DFT results

MACE-MPA-0 (machine-learned potential) gives the (110) facet of Zn$_2$Fe in I4/mmm, No. 139 (7.3 Å thick film) a γ$_{surf}$ of 1.2 J/m².
r2SCAN meta-GGA gives Cr2MoCo5 in Cmmm (remark: doubtful: the cell and its end members may not have kept one structure) a mixing energy relative to Cr$_3$Co$_5$ and Mo$_3$Co$_5$ in the Cmmm structure of 151.1 meV/atom.
PET-OMat-S (machine-learned potential) gives a neutral vacant Mg site (Va$_{\mathrm{Mg}}$) (next to 4 Ga and 8 Mg) in SnGaMg$_6$ in P4/mmm, No. 123 (32-atom supercell, referenced to the pure elements) a defect formation energy of 0.4 eV.
HSE06 hybrid DFT gives As incorporated on the Pt sublattice (As$_{\mathrm{Pt}}$) (site 2 of 2) in D022 Pt$_3$V (1 in every 24 substituted) (remark: doubtful) a total spin moment per cell of 13.33 μ_B.